{"formula": "CsCl-type RuTi", "case": "under biaxial strain of -1.6% in the (001) plane", "xc": "PBE", "min. optical phonon freq. at Γ (imag. as negative) [cm-1]": 227.3}
{"formula": "CoRh", "sg": "R-3m, no. 166", "xc": "r2SCAN", "remark": "doubtful: it includes the strain energy of another functional's geometry", "formation enthalpy [eV atom⁻¹]": 0.05}
{"formula": "GePd2Si", "sg": "P21/m, no. 11", "case": "ε_[010] = +2.25%, uniaxial", "xc": "PBE", "longest Pd–neighbour distance in the first coordination sphere [Å]": 3.114}
{"formula": "AlGa2NP2", "sg": "P3m1, no. 156", "xc": "PBEsol", "mean atomic volume [Å³ per atom]": 17.2}
{"formula": "BiInSe3", "case": "sheet", "xc": "HSE06+D4", "computed direct gap Eg,dir [eV]": 2.122}
{"formula": "AlSb", "sg": "P4/mmm", "xc": "LDA", "min. optical phonon freq. at Γ (imag. as negative) [cm-1]": 97.61}
{"formula": "Cd4SSeTe2", "sg": "P3m1", "case": "P3m1 order with 10% unlike pairs", "xc": "PBE", "mean atomic volume [Å³ per atom]": 32.0}
{"formula": "FeMnO6Y2", "sg": "P-6m2, no. 187", "xc": "r2SCAN", "remark": "not the ground state", "DOS near EF (about ±0.2 eV) [states/eV per atom]": 0.076, "spin polarisation near the Fermi level [%]": -13.44, "maximum site-projected spin moment [Bohr magnetons]": 3.725}
{"formula": "Li2PtCd", "sg": "F-43m", "xc": "PBEsol", "bulk modulus [GPa]": 75}
{"formula": "ScInGa2O6", "sg": "Cm", "case": "+2% biaxial strain in the (001) plane", "xc": "MACE-MPA-0 (machine-learned potential)", "total energy per atom referenced to zero strain [meV per atom]": 6.624, "direction-averaged in-plane stress σip (positive for tension) [GPa]": 4.275}
{"formula": "nickeline (AsNi)", "sg": "P63/mmc, no. 194", "case": "under 2.5 GPa pressure", "xc": "revPBE", "DOS near EF (about ±0.2 eV) [states/eV per atom]": 0.583, "mean Fermi velocity ⟨vF⟩ [10⁵ m/s]": 5.306}
{"formula": "S4TiZr", "sg": "P-3m1, no. 164", "case": "under biaxial strain of +1.2% in the (0001) plane", "xc": "PBE+D3(BJ)", "total energy per atom referenced to zero strain [meV per atom]": 2.660, "direction-averaged in-plane stress σip (positive for tension) [GPa]": 1.909}